Computed values

optB88-vdW//r2SCAN+rVV10 gives an inhibitor layer of CF3C2H4SH (bound by CF3C2H4SH → C3H4SF3* + ½ H2) on clean TiN(100) (1.78 nm² cell) (remark: r2SCAN+rVV10 missed its lab check on layers' densities and losses) a reaction energy per added molecule (from 0 to 0.6 per nm²) of -1.58 eV.

RPBE//r2SCAN+rVV10 predicts that an inhibitor layer of butanethiol (bound by BuSH → C4H9S* + ½ H2) on clean (111) facet of Rh (0.99 nm² cell) (remark: r2SCAN+rVV10 missed its lab check on layers' densities and losses; its electronic state is in doubt) has a reaction energy per added molecule (from 0 to 1 per nm²) of -1.01 eV.

RPBE//r2SCAN+rVV10 predicts that an inhibitor layer of imidazole (bound by imidazole → C3H3N2* + ½ H2) on clean (0001) facet of Ru (1.57 nm² cell) (remark: r2SCAN+rVV10 missed its lab check on layers' densities and losses; this form may be reached only by further steps) has a reaction energy per added molecule (from 0 to 0.6 per nm²) of -0.11 eV.

r2SCAN+rVV10 predicts that an inhibitor layer of acetic acid (bound by AcOH → C2H3O2* + ½ H2) on bare cubic-phase TaN(100) with a distortion (1.54 nm² cell) (remark: this method missed its lab check on layers' densities and losses; its electronic state is in doubt; r2SCAN+rVV10's magnetism here may be an artefact) has a reaction energy per added molecule (from 0 to 0.6 per nm²) of -3.33 eV.